Computed values

Formula & Symmetry & System & Method & Remark & Result \\
\hline
BiAs$_{3}$Te$_{6}$ & P2$_{1}$/m, no. 11 & - & r²SCAN & - & theoretical lowest direct band-gap energy E$_{dir}$ 0.698 eV \\
CrFe2Co & I-4m2 & - & MACE-MPA-0 (machine-learned potential) & - & ΔH$_{f}$ 0.07 eV/atom \\
Pb$_{3}$Hg$_{2}$S$_{4}$Se & R3m, no. 160 & - & SCAN & doubtful: it includes the strain energy of another functional's geometry & ΔH$_{f}$ -0.37 eV/atom \\
FeAlGe & I4mm, no. 107 & - & PBEsol+DMFT & - & maximum dynamically screened moment of a d shell in the paramagnetic state 0.720 μB; highest instantaneous on-site magnetic moment of the d electrons 1.762 μB; mass enhancement m*/m 2.457 \\
LiHg$_{2}$TlS$_{4}$ & I-42m, no. 121 & - & r²SCAN & - & ΔH$_{f}$ -0.53 eV/atom \\
CoSc$_{2}$O & R-3m, no. 166 & under uniaxial strain of -1% in the [0001] direction & r²SCAN & - & cell volume per atom 13.5 A^3/atom \\
Al$_{2}$HfVN$_{4}$ & R3m, no. 160 & - & PBEsol & - & theoretical band-gap energy 0.00 eV \\
As$_{3}$N$_{5}$ & C2/c, no. 15 & at the lattice parameters of P$_{3}$N$_{5}$ & HSE06+BSE & - & n at 589 nm including e–h interaction 2.233 \\
Mo$_{3}$VS$_{8}$ & P-6m2, no. 187 & biaxially strained by -0.75% in the (0001) plane & vdW-DF2 & - & average DOS within approximately ±0.4 eV of the Fermi level 0.136 states/eV per atom; spin polarization near the Fermi level -37.42 %; largest atomic spin magnetic moment 1.056 μB; energy difference ΔE with respect to the unstrained lattice 1.520 meV atom⁻¹; mean in-plane normal stress in the tension-positive convention -1.642 GPa \\
Li3AgAl4O8 & R-3m & - & SevenNet-0 (machine-learned potential) & doubtful: the cell is unstable against strain in DFT & elastic stiffness c11 281.1 GPa; elastic stiffness c12 81.71 GPa; elastic stiffness c13 41.04 GPa; elastic stiffness c33 362.9 GPa; elastic stiffness c44 -6.12 GPa \\
CsMgIrCl$_{6}$ & P312, no. 149 & - & SCAN+rVV10 & - & median optical transition energy 9.773 eV \\
beta-MgMoO$_{4}$ & - & biaxially strained by -1.5% in the (001) plane & r²SCAN & - & energy difference ΔE with respect to the unstrained lattice 3.867 meV atom⁻¹; mean in-plane normal stress in the tension-positive convention -2.831 GPa \\
Co$_{2}$NiIn$_{3}$ & P4/mmm, no. 123 & - & PBEsol & - & theoretical band-gap energy 0.00 eV \\
Nb$_{3}$VAu$_{2}$ & C2/m, no. 12 & - & HSE06 & doubtful: it includes the strain energy of another functional's geometry & energy relative to the ordered Amm2 structure 0.620 meV atom⁻¹ \\
CuAgCdGeSe$_{2}$Te$_{2}$ & P1, no. 1 & under uniaxial strain of -1% in the [010] direction & SCAN+rVV10 & doubtful: the gap is so narrow that the bands may be crossed or inverted & theoretical band-gap energy 0.08 eV \\
W2VSnS8 & Imm2 & -1.5% biaxial strain in the (010) plane & rVV10 & - & average DOS within approximately ±0.4 eV of the Fermi level 0.266 states/eV per atom; spin polarization near the Fermi level 25.78 %; largest atomic spin magnetic moment 1.050 μB; energy difference ΔE with respect to the unstrained lattice 5.899 meV atom⁻¹; mean in-plane normal stress in the tension-positive convention -3.235 GPa \\